Computed values

[rev-vdW-DF2] dicobalt hexacarbonyl tert-butylacetylene adsorbed on bare Rh(111), associative (non-dissociative) adsorption at 1.01 nm⁻² (remark: the same calculation in r2SCAN+rVV10 missed its lab check; at best metastable, as a reacted form is lower in r2SCAN+rVV10): adsorption energy, negative when adsorption is favourable = -4.26 eV
[r2SCAN+rVV10//rev-vdW-DF2] SiBr2(CH3)2 adsorbate on Mo(110) (remark: the same calculation in rev-vdW-DF2 missed its lab check): surface binding energy of the adsorbate, Eb (negative if bound) = -1.06 eV, formation energy ΔEf with respect to gaseous CH4, SiH4, HBr and H2 = -2.48 eV
[r2SCAN+rVV10] O3 adsorbed on bare α-quartz SiO2(0001), closed by siloxane bridges, coverage 0.70 per nm², intact (remark: not checked against measurements): adsorption energy, negative when adsorption is favourable = -0.24 eV
[r2SCAN+rVV10//rev-vdW-DF2] surface-bound MoO2Br on (10-11)-oriented hexagonal MoSi2 with silicon termination (remark: the same calculation in rev-vdW-DF2 missed its lab check): surface binding energy of the adsorbate, Eb (negative if bound) = -5.17 eV, formation energy (reference phases: Mo(s), HBr(g), H2O(g), H2(g)) = -3.30 eV